Q: What does r2SCAN meta-GGA give for ordered Mg0.25Cd0.75Se in P-43m, #215?
A: The max. Γ phonon freq. (computed cell) is 276.6 cm-1 and the excess enthalpy over a mechanical mixture of F-43m MgSe and F-43m CdSe is 1.666 meV/atom.